First-principles data

Formula, System, Functional, Result
C2 adsorbed on Co(0001), -, rev-vdW-DF2, "d(C_ads–Co_surf), shortest 1.87 Å; C–C bond length in the adsorbate 1.34 Å"
"CO on an initially clean (111) surface of CoSi2, topmost layers Si-Co-Si", "molecular adsorption, coverage 0.91 nm⁻²", r2SCAN+rVV10, "length of the shortest adsorbate-to-surface C-Co bond 1.74 Å; largest C-O bond length change, adsorbed minus free molecule 0.026 Å"
CH2NH adsorbed on the Al/Co-terminated CoAl(110) surface, -, rev-vdW-DF2, "d(C_ads–Co_surf), shortest 2.04 Å; d(C_ads–Al_surf), shortest 2.47 Å; d(H_ads–Co_surf), shortest 1.64 Å; d(N_ads–Al_surf), shortest 1.95 Å; d(N_ads–Co_surf), shortest 1.98 Å; longest C-H bond length in the adsorbate 1.22 Å"
SiHCH2CHCH2 adsorbed on the Co/Si-terminated CoSi(100) surface, -, rev-vdW-DF2, "d(C_ads–Co_surf), shortest 2.07 Å; d(Si_ads–Co_surf), shortest 2.27 Å; minimum Si-Si bond length between adsorbate and surface 2.45 Å; d(H_ads–Co_surf), shortest 1.63 Å; length of the longest C-C bond within the adsorbed species 1.50 Å; C–Si bond length in the adsorbate 1.92 Å"